First-principles data

When RhAl3 (space group Pm-3m, #221) is calculated with DFT-LDA, the density of states within about 0.2 eV of the Fermi level is 0.320 states/eV per atom.
We ran DFT (r2SCAN) on CoAl (cobalt aluminide) (space group P213, #198) and found that its density of states within about 0.4 eV of the Fermi level is 0.730 states/eV per atom.
We ran SevenNet-l3i5 (machine-learned potential) on the (11-20) surface of BaCd2SbBi (space group P3m1) (4.9 Å film) and found that its surface energy is 0.3 J/m².
We ran RPBE on a neutral Ta-on-Nb antisite in TaNbC2 (space group P3m1) (36-atom cell) and found that its density of states within about 0.4 eV of the Fermi level is 0.739 states/eV per atom.
When Sn (Fd-3m) is measured, a = 6.489 Å (α (gray tin, diamond cubic), 298 K) and the density is 5770 kg/m³, or 5.77 g/cm³ (grey, 298 K). We ran DFT (PBE) on alpha-tin (space group Fd-3m, #227) and found that its lattice constant a is 6.655 Å, its density is 5.349 g/cm³, its mean distance to the nearest neighbour is 2.882 Å and its mean distance from Sn to its 4 nearest neighbours is 2.882 Å.
When a silver-for-titanium substitution in TiNbRu2 (space group P4/mmm, #123) (under +1% of biaxial strain in the (001) plane, 25% Ag) is calculated with TPSS (remark: doubtful), the density of states within about 0.4 eV of the Fermi level is 0.462 states/eV per atom.
We ran r2SCAN+D3(BJ) on a neutral hydrogen interstitial in ordered Sb2Se1.5Te1.5 (space group P-1, #2) (30-atom cell) and found that its largest shift of a host atom is 0.287 Å.
We ran DFT (PBE) on VTiGe2 (space group Immm, #71) and found that its lattice constant a is 3.548 Å, its lattice constant b is 4.609 Å, its lattice constant c is 7.519 Å, its density is 6.592 g/cm³, its mean distance to the nearest neighbour is 2.576 Å and its shortest distance between two atoms is 2.568 Å.